{"formula": "NpSn3", "sg": "P4/mmm", "case": "+1% biaxial strain in the (100) plane", "xc": "PBEsol+SOC", "net magnetic moment μ [μB/atom]": 0.0}
{"formula": "Fe4Pd4Pt5", "sg": "I4/m", "case": "on the lattice of Fe4Pd4Ni5", "xc": "r²SCAN", "net magnetic moment μ [μB/atom]": 1.2}
{"formula": "SrNi2O3", "sg": "Cmmm", "xc": "LDA", "remark": "doubtful", "net magnetic moment μ [μB/atom]": 0.1}
{"formula": "MgMnRhPt", "sg": "F-43m", "xc": "HSE06", "net magnetic moment μ [μB/atom]": 1.2}
{"formula": "Co2Al3", "sg": "I4/mmm", "xc": "r²SCAN", "net magnetic moment μ [μB/atom]": 0.2}
{"formula": "Co2Cu2Ni", "sg": "P-1", "case": "P-1 order with 50% unlike pairs", "xc": "optPBE-vdW", "net magnetic moment μ [μB/atom]": 0.7}
{"formula": "Mn2CrSe6", "sg": "C2/m", "xc": "rev-vdW-DF2", "net magnetic moment μ [μB/atom]": 0.9}
{"formula": "VSb3S8", "sg": "R-3m", "xc": "vdW-DF", "net magnetic moment μ [μB/atom]": 0.1}
{"formula": "W2MoVTe8", "sg": "P3m1", "case": "+1.5% biaxial strain in the (0001) plane", "xc": "r2SCAN+rVV10", "net magnetic moment μ [μB/atom]": 0.1}
{"formula": "Fe3PdNi12", "sg": "P4/mmm", "xc": "BEEF-vdW", "net magnetic moment μ [μB/atom]": 1.0}
{"formula": "Mn3Sn", "sg": "Pm-3m", "xc": "TM", "remark": "not the ground state", "net magnetic moment μ [μB/atom]": 1.7}
{"formula": "Ag2FeCuP2O8", "sg": "P-4", "case": "on the lattice of Ag2FeCuAs2O8", "xc": "OFR2", "net magnetic moment μ [μB/atom]": 0.4}
{"formula": "Y2MnCu4As3", "sg": "P-4m2", "xc": "GGA-PBEsol", "net magnetic moment μ [μB/atom]": 0.4}
{"formula": "Fe2NiB", "sg": "I-4", "case": "+1.5% uniaxial strain along [100]", "xc": "r²SCAN", "net magnetic moment μ [μB/atom]": 1.4}
{"formula": "CuSO4", "sg": "I-4", "case": "on the lattice of AgSO4", "xc": "HSE06", "remark": "doubtful: the cells may be in different spin or electronic states, so their differences needn't come from the stated change", "net magnetic moment μ [μB/atom]": 0.2}
{"formula": "GaCoF6", "sg": "R-3", "xc": "LDA", "net magnetic moment μ [μB/atom]": 0.5}
{"formula": "Fe14AlSn", "sg": "Cmmm", "case": "-2% biaxial strain in the (010) plane", "xc": "r²SCAN", "net magnetic moment μ [μB/atom]": 2.3}
{"formula": "Mn3Ru4Zn", "sg": "R-3m", "xc": "GGA-PBEsol", "net magnetic moment μ [μB/atom]": 0.9}
{"formula": "MnOF", "sg": "P4_12_12", "xc": "HSE06", "remark": "not the ground state", "net magnetic moment μ [μB/atom]": 1.3}
{"formula": "Cr4ZrSe8", "sg": "P-3m1", "case": "on the lattice of Cr4TiSe8", "xc": "mBEEF", "net magnetic moment μ [μB/atom]": 0.9}
{"formula": "RbFeO6I", "sg": "P312", "case": "at 5 GPa", "xc": "rMGGAC", "net magnetic moment μ [μB/atom]": 0.2}
{"formula": "C12H11Cl3CoN6", "sg": "P-1", "xc": "optB86b-vdW", "net magnetic moment μ [μB/atom]": 0.1}
{"formula": "ZrFeZn5", "sg": "P4/mmm", "xc": "LDA", "net magnetic moment μ [μB/atom]": 0.3}
{"formula": "Mo2Ag3Co3", "sg": "Amm2", "case": "+3% uniaxial strain along [010]", "xc": "r²SCAN", "net magnetic moment μ [μB/atom]": 0.6}